formula  space group  system  method  remark  result
Sc2Ge2S5  No. 164  -  r²SCAN+rVV10  -  E_form -1.24 eV/atom
Hf3N4  No. 62  -  DFT (PBEsol)  -  E_form -1.72 eV/atom
YHfPt6  No. 166  (0001)-oriented surface  the study of adsorption in HSE06 (starting from r²SCAN's structures)  -  HSE06-calculated oxygen adsorption energy ΔE_O 0.74 eV
CaAu3Al7  No. 167  (10-10)-oriented surface  r2SCAN meta-GGA  -  γ_surf 1.23 J m-2
OsTeS  No. 61  -  r²SCAN+rVV10  -  density 10.34 g cm⁻³; E_hull (compound itself excluded from the hull) 79 meV per atom; cohesive energy Ec 4.99 eV/atom
Cs2PbTe2  Ibam  (110) surface  r2SCAN meta-GGA  perhaps lowered by a distortion  γ_surf 0.17 J m-2
Be15Al4O21  Cm  -  r2SCAN meta-GGA  -  density 3.25 g cm⁻³; E_hull (compound itself excluded from the hull) 53 meV per atom; cohesive energy Ec 6.29 eV/atom
LiSrLa3ZnSb2O12  No. 1  -  r2SCAN meta-GGA  -  shear modulus 60 GPa; Young's modulus E 154 GPa